amorphous porous organosilicate (SiCOH) with a 2:3 molar ratio of methyl groups to silicon (Si$_{27}$C$_{18}$O$_{45}$H$_{54}$ structural model), reaction Si-O + H2 → Si-H + H-O of one molecule with one Si-O bond, at one 1.62 Å bond picked as typical, with the attacked Si bonded to 3 O and 1 C, and the leaving O to 2 Si at an angle of 139° to the bond; transition-state theory on r2SCAN+rVV10 (remark: not checked against measurements; the glass is a bond-switching model; no tunnelling or back reaction); log10(A/s⁻¹) at 25 °C (ZPE term included in A) 8.9; log10 of the first-order rate constant in s⁻¹ at 400 °C for a molecule adjacent to the bond -12.2; log₁₀ of the pseudo-first-order rate constant per bond in s⁻¹, in equilibrium with gas at 1 bar and 400 °C -14.7; log10(A/s⁻¹) at 400 °C (ZPE term included in A) 9.0; log10 of the first-order rate constant in s⁻¹ at 900 °C for a molecule adjacent to the bond -3.3; log₁₀ of the pseudo-first-order rate constant per bond in s⁻¹, in equilibrium with gas at 1 bar and 900 °C -5.6
hydrogenated amorphous silicon carbonitride (SiCN:H) with 39% H (modelled as Si36N22C28H54), reaction Si-C + HF → Si-F + H-C of one molecule with one Si-C bond, at one 1.91 Å bond picked as typical, with the attacked Si bonded to 1 N and 3 C, and the leaving C to 4 Si at angles of 99°, 102° and 108° to the bond; transition-state theory on r2SCAN+rVV10 (remark: not checked against measurements; the glass is a bond-switching model; no tunnelling or back reaction); log10(A/s⁻¹) at 900 °C (ZPE term included in A) 13.0